First-principles data

Ruddlesden-Popper Sr4Ti3O10 with 2 La for Sr and 2 Sc for Ti in 2 formula units, lowest arrangement found, stress-free, space group P1, the ideal Ruddlesden-Popper cell's axes a ≤ b, single domain at 0 K and fixed strain; PBEsol (remark: the same calculation in r2SCAN+rVV10 missed its lab check; the Ruddlesden-Popper cell can't hold tilts that may lower it; the cell is polar, so this may be a frozen ferroelectric's response); smallest principal static dielectric constant εs,min: 26.3; principal static dielectric constant ε2 (ε1 ≤ ε2 ≤ ε3): 72.5; static dielectric constant εs (largest principal component): 93.3
Ga in place of one Si atom 5.6 Å below the Si-terminated ZrSi2(021) surface, axes c < a < b; RPBE on rescaled rev-vdW-DF2 geometries (remark: the same calculation in rev-vdW-DF2 missed its lab check on pure metals); substitutional incorporation energy (Ga source: gaseous GaH₃ minus 3/2 H₂, Si sink: crystalline Si): -0.85 eV
anatase TiO2 with 1 Dy for Ti and 1 Ta for Ti in 16 formula units, lowest arrangement found, stress-free, space group P1; PBEsol (remark: not checked against measurements); ω_min of the optical phonons at Γ (48-atom cell, nonanalytic term excluded): 53 cm-1; frequency of the highest zone-center optical mode (48 atoms per cell, no LO/TO splitting): 857 cm-1
amorphous In-Ga-Zn-O (In:Ga:Zn = 4:1:1), O atom (of those within 4 Å) whose 1s level changes most at an O vacancy (charge 0); HSE06 on r2SCAN geometries (remark: such values missed their lab check; a learned potential made the glass; some sites may ionize in a larger cell; some sites aren't minima in HSE06; some sites include a lasting rearrangement of the glass); size of the quadrupole coupling C_Q of ¹⁷O, mean over the 3 sites where it's bonded to 3 In: 5.12 MHz; absolute value of C_Q(¹⁷O), averaged over the 3 sites with 3 In + 1 Zn coordination: 3.11 MHz; size of the quadrupole coupling C_Q of ¹⁷O, mean over the 6 sites where it's bonded to 4 In: 2.48 MHz